Formula & Symmetry & Method & Remark & ΔH$_{f}$ [eV atom⁻¹] \\
\hline
Li2CrF5 & C2/c & PBE+U & - & -3.15 \\
IrPdSi$_{2}$ & Pmc2$_{1}$ & PBE & - & -0.65 \\
TaNbO$_{5}$ & Pm & r2SCAN & doubtful: it includes the strain energy of another functional's geometry & -3.01 \\
BaHf$_{2}$W$_{2}$S$_{6}$ & P4/mmm & rSCAN & doubtful: it includes the strain energy of another functional's geometry & -1.20 \\